Cr2NiB2 [Immm], Pt substituting for Ni, 1 in 7
functional: r²SCAN+rVV10
substitution energy E_sub: 1.33 eV

NaBeP [P-6m2]
functional: LDA
me*: 0.38 m_0

InGa4NAs4 [Cm], (010) facet, 5.9 Å thick film
functional: optB88-vdW
valence band maximum below the vacuum level: 5.36 eV

Fe3In [P63/mmc], (10-10) facet, 9.3 Å thick film
functional: r2SCAN
γ_surf: 1.33 J m⁻²

ReSTe [F-43m]
functional: r2SCAN
theoretical maximum gap around the Fermi energy: 0.247 eV
theoretical energy gap between occupied and unoccupied states: 0.247 eV

HfMo2 [Fd-3m]
functional: HSE06
DOS near EF (about ±0.4 eV): 0.417 states/eV per atom

LaRh2GaGe [I4mm], Ga-site Al (AlGa), 1 of 5 replaced
functional: SOGGA
remark: doubtful: it includes the strain energy of another functional's geometry
substitution energy E_sub: 0.00 eV

PtAgCu2 [I4/mmm]
functional: HSE03
theoretical energy band gap: 0.00 eV

ordered Cs0.75K0.25AcCl4 [R-3m]
functional: PET-MAD-S 1.6 (machine-learned potential)
incompressibility: 26 GPa

ordered Ba0.5Sr0.5ZnO2 [Amm2]
functional: HSE06
theoretical energy band gap: 3.81 eV

Ge5Si5C2 [P1]
functional: HISS
DOS near EF (about ±0.4 eV): 0.036 states/eV per atom

LiBa2AgP2 [P-6m2], (11-20) facet, 6.7 Å thick film
functional: r²SCAN+D3(BJ)-ATM+SOC
conduction band minimum below the vacuum level: 2.02 eV

Nb5GaSn2 [C2/c], (001) facet, 11.5 Å thick film
functional: HSE06
work function φ: 4.02 eV

Na4HgP2 [R-3m], (11-20) facet, 12.4 Å thick film
functional: PBEsol
valence band maximum below the vacuum level: 3.55 eV

TiNb2Mo3 [P4/mmm], (101) surface, 12.0 Å film
functional: MS-B86bl
DOS near EF (about ±0.2 eV): 1.073 states/eV per atom

Mg3LaAl8 [P3m1], Al-site Ge (GeAl) (site 1 of 4), 12.5% Ge-doped
functional: r²SCAN+SOC
DOS near EF (about ±0.4 eV): 0.414 states/eV per atom

LaPdGe2Si [I4mm], (100) facet, 8.9 Å thick film
functional: r²SCAN+D3(BJ)-ATM
DOS near EF (about ±0.2 eV): 0.317 states/eV per atom

Ti4Ru3Ag [Fmmm]
functional: PET-OMat-S (machine-learned potential)
formation energy from the elements: -0.46 eV per atom

SrScCuTe3 [P21/m], (010) facet, 4.2 Å thick film
functional: r²SCAN+rVV10
conduction band minimum below the vacuum level: 3.31 eV

Mg3Y3RhPd2 [P31m], neutral native Mg interstitial (Mg_i), 27-atom supercell, elemental reference states
functional: PBEsol
formation energy: 2.76 eV

AsS2, neutral vacancy on the S sublattice (VS) (next to 2 As) in a sheet, 30-atom host supercell
functional: HISS
remark: doubtful
valence band maximum below the vacuum level: 6.37 eV

Ba3In2WO9 [P-3m1], neutral Ba vacancy (site 1 of 2), 45-atom cell, from the pure elements
functional: r2SCAN
formation energy: 9.11 eV

MoNiB2 [Pnma], (001) facet, 4.5 Å thick film
functional: LDA
work function φ: 4.91 eV

Fe3Co2 [I4/mmm], (001) facet, 7.0 Å thick film
functional: r2SCAN
DOS near EF (about ±0.2 eV): 0.922 states/eV per atom
spin polarisation near the Fermi level: -67.91 %
maximum local spin moment: 3.200 Bohr magnetons